A Zn atom (bonded to 4 O; 3.06 Å from the defect) at an O vacancy holding two H (charge +2; as one H on metal and a hydroxyl; the missing O was bonded to 1 In and 3 Zn; nearest metals Zn at 1.9 Å, Zn at 2.2 Å, In at 2.3 Å, Zn at 2.8 Å and Zn at 3.1 Å) in a-InZnO (In:Zn = 1:5) was studied in HSE06 on r²SCAN geometries (remark: such values missed their lab check; a learned potential made the glass), where its ⁶⁷Zn NMR quadrupolar coupling parameter C_Q equals 18.9 MHz.
Within HSE06 on r²SCAN geometries, a Zn atom (bonded to 4 O; to 5 O without the defect; 2.94 Å from the defect) at interstitial H (charge -1; as a hydroxyl; nearest metals In at 2.4 Å, Zn at 2.5 Å, Zn at 2.6 Å, Zn at 2.8 Å and Zn at 2.9 Å) in a-InZnO (In:Zn = 1:3) (remark: such values missed their lab check; a learned potential made the glass; it may ionize in a larger cell; metals trap two of the electrons, and in HSE06 such forms are almost never as stable as charge +1; includes a lasting rearrangement of the glass) is found to have a ⁶⁷Zn NMR quadrupolar coupling parameter C_Q of -19.8 MHz.
Within r2SCAN meta-GGA, a Zn atom (with a share of the trapped electrons; neighbours O at 1.91, 1.98 and 2.08 Å; nearest metal Zn at 2.61 Å; 4.59 Å from the defect) at interstitial H (charge -1; as a hydroxyl; nearest metals In at 2.5 Å, In at 2.6 Å, Zn at 2.6 Å, Zn at 2.8 Å and In at 2.9 Å) in amorphous oxide with a metal composition of In:Ga:Zn = 1:1:2 (remark: such values missed their lab check; a learned potential made the glass; metals trap two of the electrons, and in HSE06 such forms are almost never as stable as charge +1) is found to have a ⁶⁷Zn NMR quadrupolar coupling parameter C_Q of 21.5 MHz and a quadrupolar asymmetry parameter ηQ of 0.29.
A Zn atom (bonded to 4 O at 1.92 to 2.07 Å) in amorphous-phase InGaZnO4 (melt-quench model no. 3, without defects) was studied in HSE06 on r²SCAN geometries (remark: such values missed their lab check; a learned potential made the glass), where its ⁶⁷Zn NMR quadrupolar coupling parameter C_Q equals -15.3 MHz.
A Zn atom (bonded to 4 O at 1.94 to 2.14 Å) in amorphous oxide with a metal composition of In:Ga:Zn = 4:2:3 (melt-quench model no. 4, without defects) was studied in r2SCAN meta-GGA (remark: such values missed their lab check; a learned potential made the glass), where its ⁶⁷Zn NMR quadrupolar coupling parameter C_Q equals 24.5 MHz and its quadrupolar asymmetry parameter ηQ equals 0.84.
Within r2SCAN meta-GGA, a Zn atom (neighbours O at 1.94, 2.00 and 2.03 Å; H at 1.61 Å; nearest metal Zn at 2.71 Å; 1.61 Å from the defect) at an O vacancy holding one H (charge +1; as H on metal; the missing O was bonded to 1 In and 3 Zn; nearest metals Zn at 1.6 Å, Zn at 2.3 Å, In at 2.3 Å, Zn at 2.9 Å and Zn at 3.6 Å) in a-InZnO (In:Zn = 1:2) (remark: such values missed their lab check; a learned potential made the glass; includes a lasting rearrangement of the glass) is found to have a ⁶⁷Zn NMR quadrupolar coupling parameter C_Q of 18.9 MHz and a quadrupolar asymmetry parameter ηQ of 0.73.
Within HSE06 on r²SCAN geometries, a Zn atom (with a share of the trapped electrons; neighbours O at 1.95, 1.97 and 2.01 Å; nearest metal In at 2.65 Å; 4.96 Å from the defect) at interstitial H (charge -1; as a hydroxyl; nearest metals Zn at 2.3 Å, In at 2.5 Å, In at 2.6 Å, In at 2.8 Å and In at 2.8 Å) in a-InZnO (In:Zn = 1:1) (remark: such values missed their lab check; a learned potential made the glass; metals trap two of the electrons, and in HSE06 such forms are almost never as stable as charge +1; includes a lasting rearrangement of the glass) is found to have a ⁶⁷Zn NMR quadrupolar coupling parameter C_Q of -14.3 MHz and a quadrupolar asymmetry parameter ηQ of 0.73.
A Zn atom (bonded to 4 O; 2.86 Å from the defect) at an O vacancy holding one H (charge -1; as H on metal; the missing O was bonded to 2 Ga and 1 Zn; nearest metals Ga at 1.8 Å, Zn at 2.0 Å, Ga at 2.4 Å, Zn at 2.5 Å and Zn at 3.1 Å) in amorphous oxide with a metal composition of In:Ga:Zn = 1:3:6 was studied in HSE06 on r²SCAN geometries (remark: such values missed their lab check; a learned potential made the glass; it may ionize in a larger cell; metals trap two of the electrons, and in HSE06 such forms are almost never as stable as charge +1), where its ⁶⁷Zn NMR quadrupolar coupling parameter C_Q equals -20.5 MHz.
Within HSE06 on r²SCAN geometries, a Zn atom (bonded to 5 O; to 4 O without the defect; 3.72 Å from the defect) at an O vacancy holding one H (charge +1; as H on metal; the missing O was bonded to 2 In and 1 Zn; nearest metals In at 1.8 Å, Zn at 1.9 Å, In at 2.1 Å, In at 3.3 Å and Zn at 3.4 Å) in amorphous oxide with a metal composition of In:Ga:Zn = 3:1:1 (remark: such values missed their lab check; a learned potential made the glass; includes a lasting rearrangement of the glass) is found to have a ⁶⁷Zn NMR quadrupolar coupling parameter C_Q of -17.6 MHz.
A Zn atom (bonded to 4 O; 3.17 Å from the defect) at an O vacancy holding one H (charge +1; as H on metal; the missing O was bonded to 1 In and 2 Ga; nearest metals Ga at 1.8 Å, In at 2.0 Å, Ga at 2.7 Å, Zn at 3.2 Å and In at 3.3 Å) in amorphous In-Ga-Zn oxide (In:Ga:Zn = 2:1:1) was studied in HSE06 on r²SCAN geometries (remark: such values missed their lab check; a learned potential made the glass; the sign means little, as η is near 1), where its ⁶⁷Zn NMR quadrupolar coupling parameter C_Q equals -26.2 MHz.
A Zn atom (bonded to 4 O at 1.94 to 2.00 Å) in amorphous Ga-Zn oxide (Ga:Zn = 1:2) (defect-free, quenched sample 1) was studied in r2SCAN meta-GGA (remark: such values missed their lab check; a learned potential made the glass), where its ⁶⁷Zn NMR quadrupolar coupling parameter C_Q equals 16.2 MHz and its quadrupolar asymmetry parameter ηQ equals 0.19.
A Zn atom (bonded to 5 O; to 4 O without the defect; 2.33 Å from the defect) at interstitial H (charge -1; as a hydroxyl; nearest metals Zn at 2.3 Å, Zn at 2.3 Å, Zn at 2.5 Å, In at 2.6 Å and Ga at 2.7 Å) in amorphous oxide with a metal composition of In:Ga:Zn = 5:1:6 was studied in LAK on r²SCAN geometries (remark: such values missed their lab check; a learned potential made the glass; it may ionize in a larger cell; metals trap two of the electrons, and in HSE06 such forms are almost never as stable as charge +1; includes a lasting rearrangement of the glass), where its ⁶⁷Zn NMR quadrupolar coupling parameter C_Q equals 16.7 MHz.